Simulation summary

Formula, System, Functional, Remark, Result
"NH2/NH3-terminated AlN(0001) (3:1, one ligand on every top Al) after HCl adsorption at 6.0 nm⁻²", "removal of one surface atom as AlCl3(g), 1.00 nm² cell", RPBE//r²SCAN+rVV10, not checked against measurements; an upper bound; the polar slab has an unscreened field, "removal energy at the easiest site found, with any ligands taken from the surface 4.12 eV"
diffusion of the interstitial H along the (11-21) twin boundary in WC-type TaN, -, RPBE, not checked against measurements, point-defect segregation energy from bulk TaN (negative if exothermic) -0.18 eV
gas-phase reaction WCl5(AsH3) → WCl5 + AsH3, -, a collision-limit estimate on ωB97M-V//PBE0-D3(BJ), not checked against measurements; spin-orbit coupling is treated only roughly; at the collision or kT/h limit, log10 of the upper-bound first-order rate constant (s⁻¹) in the high-pressure limit at 300 °C 13.1
3C-SiC, "gold-on-silicon substitution, 3C polytype, charge -2, spin 1/2, about Cs symmetry, nucleus: C with 4 Si at 1.87 to 1.91 Å, 2.92 Å from the atom with the most spin, mean of 2 alike", r²SCAN on HSE06 geometries, in a test radical the isotropic part was over 25% off the all-electron value, ¹³C Fermi contact term a 17.7 MHz; axial component b of the carbon-13 hyperfine tensor (A∥ = a + 2b) 3.19 MHz
monoclinic ZrO2, "defect pair of a gallium-on-zirconium substitution and a germanium-on-zirconium substitution, charge -1, atom: O with 1 Ge at 1.88 Å and 2 Zr at 2.20 to 2.22 Å, 1.9 Å from the defect", r²SCAN ΔSCF, such values missed their lab check, O 1s binding energy shift with respect to the corresponding site in the pristine bulk -0.26 eV; O 1s core-level shift with respect to the site-averaged pristine bulk value -0.03 eV; initial-state contribution to the O 1s core-level shift relative to the same site in the perfect crystal -0.18 eV; final-state relaxation contribution to the O 1s BE shift from the perfect-lattice value at the same site -0.08 eV
amorphous GaZnO_x (Ga/Zn = 5/1), "Ga atom (bonded to 4 O at 1.83 to 1.90 Å) (the 3rd highest in coupling of 3 such), defect-free, quenched sample 7", r²SCAN with semicore states, such values missed their lab check; a learned potential made the glass, C_Q (e²qQ/h) of ⁷¹Ga -20.1 MHz
"bare tetragonal SrTiO3(001), TiO2-ended", "ordered monolayer of the carboxylic acid C9H18O2 (R-COOH → RCOO* + H*, R = octyl, H* on a surface anion), 4.95 molecules per nm², 3 per cell", rev-vdW-DF2, not checked against measurements, "average reaction energy per adsorbate (uncoated surface and gas as reference, negative = favourable) -2.33 eV; energy change per unit area on reaction of the gas with the uncoated surface (negative if energy is released) -11.6 eV/nm²"
amorphous InGaZnO4 (a-InGaZnO4), "O atom (bonded to 2 In, 1 Ga and 1 Zn; 2.52 Å from the defect) at an O vacancy holding one H (charge -1; as H on metal; the missing O was bonded to 1 In, 2 Ga and 1 Zn; nearest metals Zn at 1.9 Å, Ga at 1.9 Å, In at 2.5 Å, Ga at 2.9 Å and Ga at 3.1 Å)", DFT-r2SCAN, "not checked against measurements; a learned potential made the glass; it may ionize in a larger cell; metals trap two of the electrons, and in HSE06 such forms are almost never as stable as charge +1; includes a lasting rearrangement of the glass; without the cell's charged background, about 0.2 eV higher per unit of positive charge; with the core hole its sign may differ", initial-state O 1s core-level shift (CLS) from the mean O binding energy in the defect-free film -0.21 eV; defect-induced initial-state shift in the O 1s binding energy of the same atom -0.01 eV